Calculated properties

| compound | case | functional | remark | Hf 4f7/2 BE shift from the substrate signal [eV] | ΔBE_initial(Hf 4f7/2) vs. substrate peak [eV] | Hf 4f7/2 core-level shift from the substrate line (final-state part only) [eV] |
|---|---|---|---|---|---|---|
| amorphous HfO2 with 6.7 OH per nm² | surface Hf atom (bonded to 6 O, and to Cl of the adsorbate; 1.3 Å below the adsorbate-free surface's top heavy atom) beside reacted GeCl4 (split into Cl3Ge (on O) and Cl (on Hf)), coverage 0.84 per nm² | r2SCAN ΔSCF on r2SCAN+rVV10 geometries | its lab check passed, but had no case like this; one small patch, and a learned potential made the glass; other products may be lower; less sure for a transition metal in a compound | 0.89 | 0.72 | 0.17 |